First-principles data

r²SCAN, from the Fermi surface run on low-temperature Mn4Al11 finished: mean plasma frequency = 2.46 eV